Calculated properties

zinc-blende SiGe (F-43m, cubic), Sn–H complex (Sn_Ge–H_i), an ordered alloy, charge -1, C3v symmetry, atom: the defect's H, with 1 Si as neighbours / DFT (r2SCAN) (remark: the cell may be too small) / Einstein frequency along the stiffest axis (all other atoms fixed): 1453 cm⁻¹ / single-atom vibrational frequency along the axis of intermediate stiffness with all other atoms frozen: 789 cm⁻¹ / lowest vibrational wavenumber from the single-atom partial Hessian (all other atoms frozen): 784 cm⁻¹
SbOCl⁻ + Cl dissociation channel of electron attachment to an isolated SbOCl2 molecule / CCSD(T)//ωB97X-D3(BJ) (remark: not checked against measurements) / E_th (thermochemical, 0 K): -0.31 eV
isolated TiO2(001) slab of 6 cation layers cleaved from bulk anatase (I41/amd), uncapped, lattice free to relax in plane, pre-relaxation areas / r2SCAN+rVV10 (remark: this method missed its lab check) / Δd_1,2/d_bulk (cation layers counted from the surface, average of both surfaces): -1.0 % / Δd_2,3/d_bulk (cation layers counted from the surface, average of both surfaces): 11.8 % / Δd_3,4/d_bulk (cation layers counted from the surface, average of both surfaces): 0.8 %
gas-phase dissociation FeCpCl(CO)⁺ → FeCpCl⁺ + CO / ωB97M-V//ωB97X-D3(BJ) (remark: not checked against measurements; a ground state's spin is unsure; spin-contaminated) / E_diss at 0 K: 1.05 eV
gas-phase reaction ReCp(CO)2(thf) → ReCp(CO)2 + THF, thf: tetrahydrofuran / PBE0-D3(BJ) (remark: not checked against measurements) / bond dissociation enthalpy at 298 K: 121.6 kJ mol⁻¹ / entropy of reaction at 298 K and 1 bar: 171 J/(mol K)
Cl-covered Si(001)-2×1, strained by −3.0% in its plane, reaction H(g) + Cl* → HCl(g) (abstraction by a radical) at a surface Si atom, 2.22 nm² cell / rev-vdW-DF2//r2SCAN+rVV10 (remark: not checked against measurements) / reactant adsorption energy (negative if bound): -0.06 eV / ΔE_rxn from the separated reactants to the separated products: -0.52 eV / reaction energy from separated reactants to adsorbed products, before desorption: -0.74 eV / product desorption energy: 0.22 eV
isolated neutral He–Zr diatomic system, spin-polarized (unrestricted), lowest state found / scalar-relativistic MP2 (remark: unlike r2SCAN's) / twice the total spin projection (2S_z) at 0.2 Å: 4 / twice the total spin projection (2S_z) at 0.6 Å: 2 / twice the total spin projection (2S_z) at 1.1 Å: 2 / twice the total spin projection (2S_z) at 1.2 Å: 2 / twice the total spin projection (2S_z) at 1.3 Å: 2 / twice the total spin projection (2S_z) at 1.4 Å: 2
wurtzite-structure AlN containing 8.33 at.% calcium and 8.33 at.% silicon relative to total cations, (0001)-oriented film at 0% biaxial strain, single Al40Ca4Si4N48 special quasirandom structure / r2SCAN+rVV10 / average Born effective charge of N perpendicular to the c axis: -2.57 e / mean transverse (Born) effective charge Z*_T of N for displacement and polarization along c: -2.70 e
intermediate of the GeH2(SiH3)-OH + H3PO4 reaction (SiGe cluster model, Ge–O cleavage, in water), 3 further explicit waters, etchant at 1 mol/L, associative path; at this point: adduct / ωB97M-V/SMD//B3LYP-D4 / WBI(Ge–O_leaving): 0.18 / charge of the central Ge in Knizia's intrinsic atomic orbital scheme: 0.61 e / IAO charge q(O) of the leaving atom: -0.76 e
dissociation of adsorbed N2 into 2 adsorbed N atoms on Mo(110) at a B precoverage of 23.2 nm⁻², cell cross-section 1.12 nm^2 / harmonic transition-state theory on optB88-vdW//rev-vdW-DF2 (remark: the same calculation in rev-vdW-DF2 missed its lab check on clean surfaces' barriers) / log10 of the rate constant of the forward reaction in s⁻¹ at 200 °C: 11.9 / log10 of the rate constant of the forward reaction in s⁻¹ at 300 °C: 12.1 / log10 of the rate constant of the forward reaction in s⁻¹ at 400 °C: 12.3 / log₁₀(k_−1/s⁻¹), reverse step, per site with θ = 1 for each reacting adsorbate, T = 300 °C: -8.0 / log10 of the reaction probability per gas-surface collision at 300 °C: -0.8
gas-phase dissociative ionization e⁻ + P(vinyl)3 → P(vinyl)2 + C2H3⁺ + 2 e⁻ / ωB97M-V//ωB97X-D3(BJ) (remark: not checked against measurements) / E_th (thermochemical, 0 K): 11.60 eV
gaseous ScCl3(OMe2)⁺, doublet, cation of: trichloro(dimethyl ether)scandium / ωB97X-D3(BJ) / largest Cl–Sc–O bond angle: 112 °
the gas-phase dissociative electron attachment e⁻ + AsH2(OSiMe3) → AsH2 + OSiMe3⁻ / PBE0-D3(BJ)//ωB97X-D3(BJ) (remark: not checked against measurements) / E_th (thermochemical, 0 K): 0.56 eV
amorphous InGaZnO4 (a-InGaZnO4), O atom (bonded to 2 In, 1 Ga and 1 Zn; 3.49 Å from the defect) at interstitial H (charge -1; as a hydroxyl; nearest metals Ga at 2.5 Å, In at 2.6 Å, Zn at 2.8 Å, Zn at 2.9 Å and In at 3.1 Å) / DFT (r2SCAN) (remark: such values missed their lab check; a learned potential made the glass; it may ionize in a larger cell; metals trap two of the electrons, and in HSE06 such forms are almost never as stable as charge +1) / ¹⁷O quadrupole coupling constant (C_Q): -2.11 MHz / asymmetry parameter η of the electric field gradient tensor: 0.01
gas-phase reaction ReBr5 → ReBr4 + Br / PBE0-D3(BJ) / d(Re-Br) to the leaving ligand in the reactant: 2.449 Å / total Wiberg-Mayer bond index to the leaving ligand: 0.81 / inverse compliance constant of the breaking bond: 176 N/m / Bader charge of the leaving ligand in the reactant: -0.40 e / unrelaxed electronic dissociation energy: 306 kJ mol⁻¹
unsupported 7-cation-layer slab model of the (0001) surface of α-Al2O3 (corundum, R-3c), surface cell repeated 2 by 2, nothing adsorbed, indexed using cell edges of 4.8, 4.8 and 13.0 Å / one-shot HSE06 on r2SCAN+rVV10 orbitals and geometries (remark: not checked against measurements) / surface formation energy (mean of both faces): 1.7 J m-2 / energy relative to the bulk α (corundum, R-3c) phase: 304.1 meV per cation
interstitial K atom in a-SiO2 with an OH:Si ratio of 1:6, total charge +1, sample mean over the set of cells / PBEsol on r2SCAN geometries (remark: not checked against measurements; the glass is a bond-switching model) / overall barrier to travel 10 Å from the most stable position: 0.78 eV
CHC(CF3)O on Cu(111) / rev-vdW-DF2 / adsorbate net charge from Bader charge analysis: -0.84 e / work function shift on adsorption at 1 adsorbate per 0.9 nm²: 0.64 eV / maximum harmonic vibrational wavenumber of the adsorbate: 2962 cm⁻¹
reaction Ti(NH2)CpCl2* → TiCpCl2* + NH2* on N/Ti-terminated TiN(100) / harmonic transition-state theory on rev-vdW-DF2 (remark: this method missed its lab check on barriers) / log10 of the rate constant of the forward reaction in s⁻¹ at 200 °C: 4.9 / log10 of the rate constant of the forward reaction in s⁻¹ at 300 °C: 6.3 / log10 of the rate constant of the forward reaction in s⁻¹ at 400 °C: 7.3 / log₁₀(k_−1/s⁻¹), reverse step, per site with θ = 1 for each reacting adsorbate, T = 300 °C: 8.1
germanium (space group Fd-3m) with a substitutional phosphorus concentration of 1.4×10²¹ atoms/cm³ (3.12 at.%), periodic neutral impurities, r2SCAN lattice of the undoped host, spin-orbit coupling neglected, conduction band minimum taken at the L point / DFT (r2SCAN) (remark: not checked against measurements) / VBM shift upon doping, with host-core alignment: -0.127 eV / Bloch spectral weight of the VB edge: 97 % / P-projected weight of the valence-band edge: 2.4 % / ΔE_CBM (doped minus undoped, host cores aligned): -0.161 eV / Bloch character retained by the conduction band edge: 96 % / atom-projected weight of P at the conduction band edge E_C: 4.3 %
interstitial O2 molecule in amorphous In-Ga-Zn oxide (In:Ga:Zn = 4:2:3), charge -2, as a peroxide ion, with O bonded to Zn at 2.11 Å, In at 2.25 Å, and O bonded to Ga at 1.96 Å, In at 2.21 Å / DFT (r2SCAN) (remark: a learned potential made the glass) / bond distance R_O–O: 1.479 Å / ω_max of the defect (harmonic, host fixed): 874 cm⁻¹ / mean atoms-in-molecules (AIM) charge of that oxygen: -0.71 e
a free-standing (111) film of 5 cation layers cut from polar orthorhombic (Pca21) ZrO2, polar axis c, 1×2 cell, with 1 × (F⁻ added on the positive face and O replaced by F on the negative face) per 92 Å² cell / r2SCAN+rVV10 (remark: not checked against measurements; the k-mesh can miss a band edge) / ionization energy (IE) of the surface toward which the polarization points: 6.57 eV / ionisation energy I of the surface with negative bound charge: 7.10 eV / electron affinity E_vac − E_C on the side with positive bound polarization charge: 2.97 eV / EA of the negatively polarized surface: 3.49 eV / theoretical E_g (counting any surface states): 3.6 eV
reactant complex of the gas-phase ligand exchange Ir(acac)(CO)2 + AlCl3 → IrCl(CO)2 + Al(acac)Cl2, singlet; acac: acetylacetonate / PW6B95-D3(BJ)//ωB97X-D3(BJ) (remark: not checked against measurements) / relative enthalpy ΔH at 298 K (isolated reactants taken as zero): -107.1 kJ mol⁻¹
H2O/Ta(110), clean surface, adsorbed without dissociation, 0.81/nm² / r2SCAN+rVV10 (remark: at best metastable, as a reacted form is lower in r2SCAN+rVV10) / substrate deformation energy E_def,sub: 0.09 eV / adsorbate strain energy (distortion/interaction analysis): 0.05 eV / interaction energy between the deformed adsorbate and the deformed surface: -1.02 eV / change in nonlocal dispersion energy on adsorption: -0.16 eV / change in zero-point vibrational energy on adsorption: 0.07 eV / maximum harmonic frequency of the adsorbate: 3660 cm⁻¹